{"compound": "Si: silicon with 1 C, 1 F and 1 H added, and 2 Si removed, structure 7af615", "method": "PBEsol", "E − E_start [eV]": -1.69}